{"formula": "Na2AcOsO6", "sg": "P21/c, monoclinic", "xc": "DFT (r2SCAN)", "average QTAIM atomic volume of Na [Å3]": 8.4, "average QTAIM atomic volume of Ac [Å3]": 22.4, "average QTAIM atomic volume of Os [Å3]": 9.4, "average QTAIM atomic volume of O [Å3]": 15.0}
{"formula": "ZnGeSe2", "sg": "P3m1, trigonal", "xc": "r2SCAN+rVV10", "average QTAIM atomic volume of Zn [Å3]": 14.5, "average QTAIM atomic volume of Ge [Å3]": 19.0, "average QTAIM atomic volume of Se [Å3]": 29.5}